Q: What does transition-state theory on optB88-vdW//r2SCAN+rVV10 give for the reaction [C4H9O3P]H* + Hf(MeCp)2Me(OMe) → [C4H9O3P]Hf(MeCp)2(OMe)* + CH4 (Hf(MeCp)2Me(OMe) = methoxo(methyl)bis(methylcyclopentadienyl)hafnium) at a full inhibitor layer of butylphosphonic acid (bound by BuPO3H2 + OH* → PC4H10O3* + H2O; 3.4 per nm²), less one molecule per cell, on a-SiO2 with a surface OH coverage of 4.1 per nm² (1.45 nm² surface unit cell, gas-phase pressure of 10 Pa) (remark: not checked against measurements; one patch of a glass that a learned potential made; the slab has a lower form; with estimated vibrations)?
A: The −kB d ln k_des/d(1/T) of the gaseous product at 250 °C is 0.24 eV and the 250 °C desorption rate constant of the gaseous product, as log10(k/s⁻¹) is 12.3.

Task: estimate the transition-state theory on r2SCAN+rVV10 result for the reaction N-H* + SiMe3(NMe2) → N-SiMe3* + HNMe2 (SiMe3(NMe2) = (dimethylamino)trimethylsilane) on aminated m-HfO2(001) with 3.8 bridging NH2/nm² and 3.8 bridging OH/nm² (1.06 nm² surface unit cell, gas-phase pressure of 10 Pa) (remark: not checked against measurements; the slab has a lower form).
Answer: −kB d ln k_des/d(1/T) of the gaseous product at 250 °C 0.29 eV, log10(A_des / s⁻¹) for the gaseous product at 250 °C 15.7 and 250 °C desorption rate constant of the gaseous product, as log10(k/s⁻¹) 12.9

Task: estimate the transition-state theory on HSE06-D3(BJ)//r2SCAN+rVV10 result for the reaction Mo(cht)(CO)3 → Mo(cht)(CO)2* + CO (Mo(cht)(CO)3 = tricarbonyl(cycloheptatriene)molybdenum) on β-Si3N4(0001) with 6.0 OH and 6.0 NH per nm² (1.50 nm² cell, gas at 10 Pa) (remark: not checked against measurements; the slab has a lower form).
Answer: −kB d ln k_des/d(1/T) of the gaseous product at 250 °C 0.11 eV and 250 °C desorption rate constant of the gaseous product, as log10(k/s⁻¹) 12.5